rev-vdW-DF2 run on reaction RuCl(a) → Ru(a) + Cl(a) on RuAl(110) with a mixed Al/Ru termination finished: Ru-Cl separation at the saddle point for the dissociating bond = 2.88 Å, magnitude of the TS imaginary frequency with the slab atoms held fixed = 53 cm⁻¹, q_Bader(ads) at the TS = -1.12 e, zero-point energy correction to the forward activation energy = -0.01 eV